Calculated properties

Within PBE+U, NaMnNbO4 (space group P4322) is found to have a ΔHf of -2.58 eV per atom. Within SevenNet-0 (machine-learned potential), NbBiPb₂O₆ (space group Pmm2, no. 25) is found to have a volume of 17.7 Å^3/atom. AuLiO (space group I4/mmm, no. 139) was studied in MACE-MPA-0+D3(BJ) (machine-learned potential) (remark: without LO-TO splitting), where its highest Γ-point phonon frequency equals 628 cm⁻¹. TiNbS₄ (space group P3̄m1, no. 164) was studied in LDA, where its ΔHf equals -1.54 eV per atom.